optB88-vdW//rev-vdW-DF2 gives the reaction SiH* → H* + Si* on Ru(0001) precovered with 11.8 F per nm² (1.02 nm² cell) (remark: the same calculation in rev-vdW-DF2 missed its lab check on clean surfaces' barriers; an adsorbed state may be short-lived; only an estimate, as no saddle converged) an activation barrier relative to the adsorbed reactant of 0.75 eV.

r2SCAN+rVV10//rev-vdW-DF2 predicts that cleavage of hydrogen from surface-bound RuO3(OH), with RuO4 and H both staying adsorbed, on RuAl(100) terminated by aluminum (remark: the same calculation in rev-vdW-DF2 missed its lab check) has an activation barrier relative to the adsorbed reactant of 1.65 eV.

r2SCAN+rVV10//rev-vdW-DF2 predicts that the elementary step CH3I* → CH3* + I* at the N/Ti-terminated (100) surface of TiN (remark: the same calculation in rev-vdW-DF2 missed its lab check) has an activation barrier relative to the adsorbed reactant of 0.05 eV and an E_TS relative to the gas-phase reactant of -0.58 eV.

r2SCAN+rVV10//rev-vdW-DF2 gives the reaction Ni(CO)* → Ni* + CO* on Al/Ni-terminated NiAl(110) (remark: the same calculation in rev-vdW-DF2 missed its lab check) an activation barrier relative to the adsorbed reactant of 0.65 eV.

RPBE//rev-vdW-DF2 gives the dissociation of adsorbed SiN(CH3)2 into adsorbed N(CH3)2 and Si on W(110) an activation barrier relative to the adsorbed reactant of 0.92 eV.

rev-vdW-DF2 predicts that the reaction CH2NH2* → CH2NH* + H* on Mo(110) (remark: this method missed its lab check) has an activation barrier relative to the adsorbed reactant of 0.88 eV.

r2SCAN+rVV10//rev-vdW-DF2 gives the reaction SiBr2N(CH3)2* → N(CH3)2* + SiBr2* on Si-terminated C49-TiSi2(021) (axes a < c < b) (remark: the same calculation in rev-vdW-DF2 missed its lab check) an activation barrier relative to the adsorbed reactant of 0.36 eV.

optB88-vdW//rev-vdW-DF2 predicts that the reaction Mo(OH)* → MoO* + H* on Si-terminated hexagonal MoSi2(10-11) (remark: the same calculation in rev-vdW-DF2 missed its lab check) has an activation barrier relative to the adsorbed reactant of 0.94 eV.

r2SCAN+rVV10//rev-vdW-DF2 predicts that I loss from adsorbed SiH2I2 to give SiH2I* and I* on the Ni/Si termination of NiSi(111) in the presence of preadsorbed Si (2.6 atoms nm⁻²) (surface cell area 1.16 nm²) (remark: the same calculation in rev-vdW-DF2 missed its lab check on clean surfaces' barriers) has an activation barrier relative to the adsorbed reactant of 0.49 eV, a reverse activation barrier from the separately adsorbed products of 1.53 eV and an E_TS relative to the gas-phase reactant of -0.12 eV.

optB88-vdW//rev-vdW-DF2 gives SiHCl2* ⟶ SiCl2* + H* at the Ni-terminated (100) facet of δ-phase Ni2Si (lattice constants b < a < c) (remark: the same calculation in rev-vdW-DF2 missed its lab check) an activation barrier relative to the adsorbed reactant of 0.27 eV.

RPBE//rev-vdW-DF2 predicts that the elementary step SiF2N(CH3)2* + * → N(CH3)2* + SiF2* on Si-terminated TaSi2(10-12) has an activation barrier relative to the adsorbed reactant of 0.69 eV.

RPBE//rev-vdW-DF2 predicts that the reaction Al(CH3CH(CH2)CH3)2(CH2CHCH2)* → Al(CH3CH(CH2)CH3)(CH2CHCH2)* + CH3CH(CH2)CH3* on Al/Co-terminated CoAl(110) (remark: a bond is so stretched that an adsorbate may be little more than its pieces; the program warned about an electronic state) has an activation barrier relative to the adsorbed reactant of 0.47 eV.